Calculated properties

NbWAl (No. 107) by DFT-PBEsol => c13 131.8 GPa, c33 305.1 GPa, c44 94.41 GPa, direction-averaged Drude plasma frequency 3.759 eV, Drude plasma frequency for light polarized in the basal plane 3.576 eV, Drude plasma frequency for light polarized along c 4.100 eV
BeZn2CdS4 (No. 111) by DFT-PBEsol => c13 62.76 GPa, c33 102.4 GPa, c44 43.98 GPa, polycrystalline Poisson's ratio ν (Hill average) 0.314, v_L (polycrystal) 5.412 km s⁻¹, polycrystalline transverse sound velocity 2.816 km s⁻¹
InBiTe2 (No. 160) by DFT-r2SCAN => c13 11.55 GPa, c33 26.02 GPa, c44 9.84 GPa, polycrystalline Poisson's ratio ν (Hill average) 0.271, v_L (polycrystal) 2.303 km s⁻¹, polycrystalline transverse sound velocity 1.291 km s⁻¹
Ti2ZrNi (No. 123) by DFT-PBEsol => c13 101.5 GPa, c33 168.1 GPa, c44 69.37 GPa, direction-averaged Drude plasma frequency 3.943 eV, Drude plasma frequency for light polarized in the basal plane 4.089 eV, Drude plasma frequency for light polarized along c 3.633 eV
NbPt (No. 123) by BEEF-vdW => c13 158.3 GPa, c33 377.5 GPa, c44 146.9 GPa, polycrystalline Poisson's ratio ν (Hill average) 0.287, v_L (polycrystal) 5.034 km s⁻¹, polycrystalline transverse sound velocity 2.751 km s⁻¹
CdIn2SiO6 (R-3) by DFT-r2SCAN => c13 75.20 GPa, c33 270.4 GPa, c44 59.00 GPa, polycrystalline Poisson's ratio ν (Hill average) 0.301, v_L (polycrystal) 6.312 km s⁻¹, polycrystalline transverse sound velocity 3.369 km s⁻¹
Na3Ba3AsSb2 (P-62m) by rVV10 => c13 18.40 GPa, c33 56.44 GPa, c44 22.69 GPa, polycrystalline Poisson's ratio ν (Hill average) 0.233, v_L (polycrystal) 3.524 km s⁻¹, polycrystalline transverse sound velocity 2.079 km s⁻¹
SrAg2S2 (No. 164) by DFT-PBEsol => c13 44.79 GPa, c33 102.5 GPa, c44 22.81 GPa, polycrystalline Poisson's ratio ν (Hill average) 0.321, v_L (polycrystal) 4.207 km s⁻¹, polycrystalline transverse sound velocity 2.159 km s⁻¹